1. clean (001) face of HfO2 in the monoclinic phase, surface Hf atom (bonded to 5 O, and to Cl of the adsorbate; 0.9 Å below the adsorbate-free surface's top heavy atom; one of 2 alike) beside intact adsorbed AlCl3, areal coverage of 0.95 per square nanometer: HSE06 ΔSCF on r2SCAN+rVV10 geometries (remark: its lab check passed, but had no case like this; the surface is metastable, as it has a lower form; at best metastable, as a reacted form is lower; less sure for a transition metal in a compound) core-level Hf 4f7/2 binding-energy shift (relative to the substrate's own line) 0.18 eV
2. bromine ad-atom on a single freestanding sheet of 2H-phase MoTe2: r2SCAN+rVV10 + SOC (remark: such values missed their lab check) transition level above valence band (+1/0) -0.01 eV, transition level below conduction band (+1/0) 1.05 eV, transition level relative to the vacuum level (+1/0) -4.96 eV, transition level above valence band (0/-1) 0.39 eV, transition level below conduction band (0/-1) 0.64 eV, transition level relative to the vacuum level (0/-1) -4.55 eV
3. LiF(100) surface, ligand transfer F* + BF2Cl → Cl* + BF3, which hands Cl to a top Li atom (originally bonded to 5 F), 1.18 nm² surface cell: rev-vdW-DF2//r2SCAN+rVV10 (remark: r2SCAN+rVV10 missed its lab check on barriers; a lower path may exist; the saddle may be that of another motion) activation barrier (from the adsorbed state) 1.69 eV, transition-state energy (relative to the separated reactants) 0.94 eV, reverse barrier (from the adsorbed products) 0.43 eV
4. sapphire (aluminium oxide), interstitial oxygen neighboring aluminum-site gallium (O(i)–Ga(Al)), charge +1, C1 symmetry, local vibrational mode: the only one, mainly a stretch of O-O: RPBE at r2SCAN's lattice (remark: its lab check passed, but had no case like this) harmonic wavenumber 1093 cm-1
5. gaseous BaF2, name: barium difluoride: binary-encounter-Bethe (BEB) theory on G0W0 levels//ωB97X-D3(BJ) (remark: this method missed its lab check; too low, as an outer core shell is left out) peak total electron-impact ionization cross section 6.40 Å²
6. Ru(0001) with 4.0 I per nm² on its terrace, etch step *RuI + *I → RuI2(g) (the Ru is an adatom, and takes I from the terrace), 1.01 nm² cell: rev-vdW-DF2//r2SCAN+rVV10 (remark: not checked against measurements; its electronic state is in doubt) activation barrier 0.25 eV, reverse barrier (from the adsorbed products) 0.09 eV
7. SiH(CH3)3* dissociation into SiH(CH3)2* and CH3* on Mo(110) with 2.9 preadsorbed (CH3)3CN per nm², surface cell area 1.75 nm²: rev-vdW-DF2 (remark: this method missed its lab check on clean surfaces' barriers; only an estimate, as no saddle converged) activation barrier from the adsorbed reactant 0.98 eV, energy of the transition state relative to the gas-phase reactant 0.60 eV
8. Al vacancy near the interface of pseudomorphic Al0.25Ga0.75N on GaN(0001), 6.1 Å into the Al0.25Ga0.75N from interface 2, the N-face (000-1) of GaN against Al0.25Ga0.75N, site bonded to 4 N: TASK (remark: one site in one model; a broken-symmetry spin state; the same calculation in HSE06 missed its lab check) effective correlation energy U (charge 0) 0.88 eV
9. cleavage of iodine from surface-bound AlI4, with AlI3 and I both staying adsorbed, on Al3Ti(110) terminated by aluminum: rev-vdW-DF2 Al-I distance in the transition state (breaking bond) 2.74 Å, magnitude of the transition state's imaginary frequency (rigid slab) 61 cm-1, net Bader charge on the adsorbate in the transition state -1.00 e, zero-point correction to the forward barrier -0.02 eV
10. single Cu adatom on monolayer h-BN under 3% of biaxial tension: HSE06//r2SCAN+rVV10 (remark: the same calculation in r2SCAN+rVV10 missed its lab check on barriers) hopping diffusion barrier in the easiest direction 0.078 eV
11. silicon, nickel interstitial neighboring a substitutional sulfur dopant (Ni(i)–S(Si)), charge +1, spin 1/2, about C1 symmetry, nucleus: Si with 4 Si at 2.35 to 2.37 Å, 4.79 Å from the atom with the most spin: PBEsol on HSE06 geometries (remark: the isotropic part lacks core polarization) isotropic ²⁹Si hyperfine coupling a -38.4 MHz, axial ²⁹Si hyperfine coupling b (A∥ = a + 2b) -2.50 MHz
12. amorphous In-Zn oxide (In:Zn = 1:2), In atom (bonded to 6 O; 2.20 Å from the defect) at an O vacancy (charge +2; the missing O was bonded to 2 In and 2 Zn; nearest metals In at 2.2 Å, Zn at 2.2 Å, In at 2.3 Å, Zn at 2.8 Å and Zn at 3.4 Å): HSE06 on r2SCAN geometries (remark: such values missed their lab check, which had only other elements; a learned potential made the glass) quadrupole coupling C_Q of ¹¹⁵In 177 MHz